Formula	Case	Functional	Remark	Vertical (-2 → -1) level relative to the valence band maximum of 4H-SiC [eV]	Lattice relaxation energy following the vertical -2 → -1 transition [eV]	Mass-weighted structural difference between the equilibrium geometries in charge states -1 and -2 [amu^½ Å]
substitutional nitrogen on the silicon site in the vicinity of the polar-face 4H-SiC/SiO2 interface	C-coordinated site (CN = 4) in 4H-SiC, d = 0.6 Å from interface 2, (000-1) C face in contact with SiO2	hybrid DFT (HSE06)	one site in one model; one charge is only metastable; includes a wider rearrangement of the stack; this method missed its lab check; includes rebonding	3.00	1.35	3.5